| compound | space group | functional | max. atomic-sphere spin moment m_s [μB] |
|---|---|---|---|
| Fe₅Ir₆W | Immm | r²SCAN | 3.27 |